compound & case & method & remark & segregation energy with respect to the identical defect in bulk silicon (negative = favourable) [eV] \\
\hline
diffusion of the interstitial H along the Σ7 (321)[-111] symmetric tilt grain boundary in diamond-cubic Si & charge 0 & PBEsol & not checked against measurements & -0.73 \\